Computed values

r²SCAN gives As substituting for S in Ag2Al2STe3 (space group C2) (1 in 4) a substitutional energy of 1.93 eV.
HSE06 gives a neutral Bi vacancy in CaBi2O6 (space group P42/mnm) (36-atom cell) a calculated widest band gap in the vicinity of the Fermi level of 1.244 eV, a calculated HOMO-LUMO energy gap ΔEHL of 1.244 eV, a net spin magnetization integrated over the cell of 5 μ_B and a maximum local spin moment of 0.898 μ_B.
HSEsol gives the (100) facet of Pt4Sr2Si3 (space group I-4m2) (4.1 Å slab) a DOS near EF (about ±0.2 eV) of 0.365 states/eV per atom.
MS-B86bl gives a neutral yttrium monovacancy in Al3NiIr2Y3 (space group P31m) (supercell size: 27 atoms, reference: pure elements) (remark: doubtful: it includes the strain energy of another functional's geometry) an energy of formation of 3.92 eV.
HSE06 gives the (100) facet of AgYSe2 (space group P-421m) (16.6 Å slab) a calculated band gap of 2.09 eV.
MACE-MPA-0 (machine-learned potential) predicts that Ga2Mo2Ti (space group P4/mbm) (remark: without LO-TO splitting) has a highest Γ-point phonon frequency of 289 cm^-1.
LDA predicts that the (100) surface of SrIn2I4 (space group C2/m) (18.2 Å film) (remark: doubtful: it includes the strain energy of another functional's geometry) has a γ_surf of 0.10 J/m^2.
HSE06 gives the (11-20) facet of Mo2WTaP4 (space group P3m1) (4.8 Å slab) (remark: doubtful: it includes the strain energy of another functional's geometry) a γ_surf of 2.38 J/m^2.
BEEF-vdW predicts that a vanadium dopant on a molybdenum site (site 2 of 4) in Mo7Ti (space group P4/mmm) (substituted fraction x = 1/28) has a substitutional energy of -0.09 eV.
PET-OMat-S+D3(BJ) (machine-learned potential) gives beryllium sulfide (BeS) (space group P-3m1) a mean atomic volume of 15.1 A^3/atom.
WC gives the (010) facet of WV9 (space group P21/m) (6.3 Å slab) a vacuum work function of 4.50 eV.
vdW-DF-C09 gives the (010) facet of CaCs2ClI3 (space group Immm) (6.0 Å slab) (remark: doubtful: it includes the strain energy of another functional's geometry) a γ_surf of 0.23 J/m^2.